Calculated properties

* stannite-type Cu2CdSnSe4: DFT (PBEsol) unit cell dimension a 5.815 Å, lattice parameter c 11.38 Å; vs experimental value: a = 5.834 Å (tetragonal)
* Na2TaNbO6 (space group R3): DFT (PBE) (remark: doubtful: it includes the strain energy of another functional's geometry) mixing enthalpy with respect to R3c NaNbO3 and R3c NaTaO3 3.568 meV per atom
* IrCoSi4 (space group R-3m), neutral point defect Va(Si) (10-fold site), supercell of 24 atoms: DFT (PBEsol) D(E) averaged from about 0.4 eV below to about 0.4 eV above E_F 0.437 states/eV per atom
* wurtzite CdTe, (10-10) facet, 15.9-Å-thick slab: DFT (r2SCAN) IP 5.5 eV; vs experimental value: CdTe (F-43m): ionisation energy 5.7 eV
* HfSiC2 (space group P3m1): DFT (PBEsol) unit cell dimension a 3.295 Å, lattice parameter c 16.52 Å
* ZrTiSiGe (space group P21/m), (100) facet, 9.7-Å-thick slab: DFT (PBEsol) surface energy γ 2.1 J m-2
* β-Si3N4, (0001) facet, 5.9-Å-thick slab: DFT (PBE) IP 6.2 eV
* Y2CO (space group R-3m), (10-10) surface, 5.0 Å film: DFT (PBEsol) surface energy γ 2.0 J m-2